First-principles data

We ran HSE06+D3 on rhombohedral TeSe₂ (space group R3̄m) and found that its computed lowest direct bandgap is 0.75 eV, its computed band gap including spin-orbit coupling is 0.23 eV, its ρ is 5.56 g/cm^3 and its formation energy with respect to competing phases is 100 meV per atom.

We ran r2SCAN on orthorhombic lead scandium telluride PbSc₂Te₄ (space group Pnma) (temperature: 300) and found that its lattice thermal conductivity κL in the c direction at 300 K from the phonon BTE with the r2SCAN functional is 0.35 W/(m·K).

We ran r2SCAN+rVV10 with independent particles and HSE06's gap, at 589 nm on orthorhombic Ga₅As₅H₅IBr₄ (space group Pmn2₁) and found that its optical birefringence at λ = 589 nm (provided ħω is below the direct bandgap) is 0.314 and its n at 589 nm (for ħω < direct Eg) is 2.45.

We ran r2SCAN on trigonal Al₂W₃P₂O₈S₆ (space group P321) and found that its ion-clamped dielectric constant (r²SCAN) is 5.71.

When cubic thulium monosulfide (TmS) (space group Fm3̄m) is calculated with r2SCAN, the ρ is 8.46 g/cm^3 and the D(EF) is 0.41 per eV per atom.

We ran r2SCAN+rVV10 on monoclinic magnesium cadmium antimonide Mg₃CdSb₄ (space group P2₁) and found that its magnetic moment is 0.00 Bohr magnetons per atom.

When monoclinic MoBO₃ (space group C2/c) is calculated with r2SCAN+U, the shear modulus G is 126 GPa and the tensile modulus is 320 GPa.

When cubic Li-Be-Al compound Li₅Be₁₂Al₁₂ (space group I4̄3m) is calculated with r2SCAN, from the Fermi surface, the average plasma frequency ωp is 3.75 eV.